Simulation summary

Within r2SCAN+rVV10//rev-vdW-DF2, the reaction between surface-bound HI and O that leaves OH and I adsorbed on a δ-Ni2Si(100) surface terminated by nickel (Miller indices for b < a < c) (remark: not checked against measurements) is found to have an energy of reaction with all species adsorbed separately of -1.72 eV. Within rev-vdW-DF2//r2SCAN+rVV10, the reaction O-H* + MoOCl4 → O-MoOCl3* + HCl at a full inhibitor layer of aniline (bound by aniline + OH* → C6H6N* + H2O; 4.5 per nm²) on amorphous Al2O3 surface bearing 7.2 OH groups per nm² (in-plane cell area 1.11 nm²) (remark: not checked against measurements; from a constrained structure, not a true saddle; one patch of a glass that a learned potential made; the adsorbed precursor is ionized, so this holds only at about one per cell; the slab has a lower form) is found to have a barrier height measured from the adsorbed state of 3.43 eV. dissociation of adsorbed CH3NCH into adsorbed CH3NC and an adsorbed H atom on Si-terminated MnP-type RhSi(011) (axes b < a < c) was studied in harmonic transition-state theory on RPBE//rev-vdW-DF2, where its log10 of the forward rate constant in s⁻¹ at 200 °C equals 0.9, its log10 of the forward rate constant in s⁻¹ at 300 °C equals 3.1, its log10 of the forward rate constant in s⁻¹ at 400 °C equals 4.6 and its log10 of the reverse reaction rate per site in s⁻¹ at unit coverages and 300 °C equals 7.9. gaseous GaHI (name: hydridoiodogallium) was studied in ωB97X-D3(BJ), where its net Hirshfeld charge on the Ga atom equals 0.28 e, its net Hirshfeld charge on the H atom equals -0.10 e, its net Hirshfeld charge on the I atom equals -0.17 e, its Ga Hirshfeld spin population equals 0.69, its H Hirshfeld spin population equals 0.15 and its I Hirshfeld spin population equals 0.16.